Calculated properties

HSE06 gives interstitial-type H defect near the boundary of non-crystalline Al2O3 on non-crystalline InGaZnO4 (host a-InGaZnO4, depth from interface 1: 1.7 Å, bonded neighbors: 1 O at q = +1, 1 Ga and 1 In at q = -1) (remark: one site in one model; one charge is only metastable; its depth differs with its charge; this method missed its lab check) a transition level above valence band of amorphous InGaZnO4 (+1/-1) of 3.77 eV, a transition level below conduction band of amorphous InGaZnO4 (+1/-1) of -1.15 eV, a transition level above valence band of amorphous Al2O3 (+1/-1) of 3.37 eV and a transition level below conduction band of amorphous Al2O3 (+1/-1) of 2.07 eV.
DD-r2SCAN gives an interstitial H atom neighboring a Ga vacancy in monoclinic IGZO in P2/m, No. 10 (cation-ordered cell, M = 1 μB at charge +1, M = 0 μB at charge 0) (remark: one charge is never the lowest (negative U); the carrier changes its orbital on the way; such barriers missed their lab check, and real ones can be far lower) a classical capture barrier from the configuration-coordinate curves (electron capture at charge +1) of 0.04 eV, a Marcus capture barrier (electron capture at charge +1) of 0.06 eV and a Marcus capture barrier (hole capture at charge 0) of 0.04 eV.
harmonic transition-state theory on rev-vdW-DF2 predicts that HCO* → CH* + O* on Ru(0001) (remark: this method missed its lab check on barriers) has a log10 of the forward rate constant in s⁻¹ (200 °C) of 4.7, a log10 of the forward rate constant in s⁻¹ (300 °C) of 6.1, a log10 of the forward rate constant in s⁻¹ (400 °C) of 7.2 and a log10 of the backward rate constant in s⁻¹ (300 °C, per site at unit coverages) of -5.5.
ωB97X-D3(BJ) predicts that gaseous ZrCl2(NH2)⁺ (singlet, cation of: amidodichlorozirconium) has a zero-point energy of 0.760 eV, a lowest harmonic wavenumber of 77 cm-1 and a highest harmonic wavenumber of 3588 cm-1.
HSE06-D3//r2SCAN+rVV10 gives adsorbed atomic fluorine on the pristine α-MoO3(010) surface (adsorbate loading of 0.77 per nm²) (remark: not checked against measurements) an adsorption energy (negative if bound) of -0.37 eV and an adsorption energy (against half a free F2 molecule) of 0.40 eV.
r2SCAN+rVV10 on rev-vdW-DF2 geometries predicts that an ordered monolayer of the sulfonic acid C4H10O3S (R-SO3H → RSO3* + H*, R = butyl, H* on a surface anion) on unmodified HfO2(001) in the monoclinic phase (grafting density 3.79 molecules/nm², 1 per simulation cell) (remark: not checked against measurements) has a reaction energy per molecule (from the uncoated surface and the gas, negative if favourable) of -3.43 eV.
scalar-relativistic CCSD(T) gives an isolated pair of neutral W and Hg atoms (lowest electronic state found, head-on collision, by centre-of-mass energy) (remark: not checked against measurements; lacks spin-orbit coupling, which matters here; less sure, as one determinant describes the pair poorly) a distance of closest approach (at 10 eV) of 1.839 Å.
binary-encounter-Bethe (BEB) theory on Hartree-Fock orbitals with an ωB97M-V threshold predicts that gaseous Ru(CO)4(NH3) (name: amminetetracarbonylruthenium) (remark: not checked against measurements; Hartree-Fock's electronic state may differ from DFT's) has a total electron-impact ionization cross section at 8 eV of 0.110 Å², a total electron-impact ionization cross section at 10 eV of 0.844 Å², a total electron-impact ionization cross section at 12 eV of 1.62 Å², a total electron-impact ionization cross section at 15 eV of 2.84 Å², a total electron-impact ionization cross section at 20 eV of 5.50 Å² and a total electron-impact ionization cross section at 30 eV of 11.2 Å².
rev-vdW-DF2 predicts that the reaction Rh(C2H4)2(Cp)* → Rh(cyclo[CCHCHCHCH])(C2H4)2* + H* on Rh(111) precovered with 1.9 (Cp) per nm² (lateral cell area: 1.57 nm²) (remark: this method missed its lab check on clean surfaces' barriers; any barrier to entering the layer is left out) has an energy of the transition state relative to the gas-phase reactant of -0.57 eV.
ωB97M-V//ωB97X-D3(BJ) predicts that the gas-phase dissociation YCl2(SMe)⁻ → YCl(SMe)⁻ + Cl (remark: not checked against measurements) has a dissociation energy at 0 K of 5.34 eV.
HSE06 on r2SCAN geometries gives an O atom (bonded to 1 In and 3 Zn at 1.89 to 2.30 Å) in a-InGaZnO (In:Ga:Zn = 3:1:2) (pristine, quenched model 2) (remark: such values missed their lab check; a learned potential made the glass) a quadrupole coupling C_Q of ¹⁷O of 2.09 MHz.
r2SCAN-D4//ωB97X-D3(BJ) predicts that the gas-phase abstraction Ru(C2H5)Cp(CO)2 + OH → Ru(C2H4)Cp(CO)2 + H2O (remark: the same calculation in ωB97M-V missed its lab check on activation energies) has an activation enthalpy at 298 K (from separated reactants, doublet path) of -31.7 kJ/mol.